When the Zr<sub>2</sub>Ni/InP(100) metal-semiconductor junction is calculated with r2SCAN, the energy per unit interface area is -0.78 J/m². We ran r²SCAN+rVV10 with HSE06 band edges on orthorhombic BaTiO<sub>3</sub>(100) grown on cubic ScAuSn(100) and found that its valence band offset of BaTiO<sub>3</sub> with respect to ScAuSn is -3.59 eV and its conduction band offset of BaTiO<sub>3</sub> with respect to ScAuSn is -0.23 eV. When a hexagonal AuSn(0001) contact on cubic CdSe(111)A is calculated with r²SCAN+rVV10 with HSE06 band edges (remark: this method failed a lab check: a barrier's change between two metals on one substrate), the n-type Schottky barrier is 0.43 eV and the p-type Schottky barrier is 0.96 eV. We ran r²SCAN+rVV10 with HSE06 band edges on a fcc Al(100) contact on orthorhombic BaGeO<sub>3</sub>(001) (remark: this method failed a lab check: a barrier's change between two metals on one substrate) and found that its n-type Schottky barrier is 0.63 eV and its p-type Schottky barrier is 4.88 eV. We ran r²SCAN+rVV10 on Fm-3m Co2FeAl(110) on P21/c NdSe2(100) (remark: this method failed a lab check: work of separation) and found that its W<sub>sep</sub> is 1.59 J/m². We ran a dielectric-dependent hybrid with spin–orbit coupling on the β-(Al<sub>x</sub>Ga<sub>1−x</sub>)<sub>2</sub>O<sub>3</sub> (x = 0.75)/β-Al<sub>1.25</sub>In<sub>0.25</sub>Ga<sub>0.5</sub>O<sub>3</sub> interface on a (010) β-Al<sub>1.25</sub>In<sub>0.25</sub>Ga<sub>0.5</sub>O<sub>3</sub> substrate and found that its conduction band offset of β-Al<sub>1.25</sub>In<sub>0.25</sub>Ga<sub>0.5</sub>O<sub>3</sub> with respect to β-Al<sub>1.5</sub>Ga<sub>0.5</sub>O<sub>3</sub> is -0.774 eV, its calculated energy gap of β-Al<sub>1.5</sub>Ga<sub>0.5</sub>O<sub>3</sub> is 6.802 eV and its calculated energy gap of β-Al<sub>1.25</sub>In<sub>0.25</sub>Ga<sub>0.5</sub>O<sub>3</sub> is 6.031 eV. When a crystalline Ta<sub>3</sub>Zr electrode on a-ZrO<sub>2</sub>, interfacial oxygen 2 nm⁻² is calculated with r²SCAN with HSE06 band edges (remark: a learned potential made the glass; doubtful), the p-type Schottky barrier is 4.166 eV. We ran r²SCAN+rVV10 with dielectric-dependent hybrid r²SCAN band edges on P-4m2 Ga2AsP(001) [zincblende (100)] on F-43m GaAs(100), fit 2 (remark: not checked against measurements) and found that its valence band offset of Ga<sub>2</sub>AsP with respect to GaAs is -0.18 eV and its conduction band offset of Ga<sub>2</sub>AsP with respect to GaAs is 0.32 eV.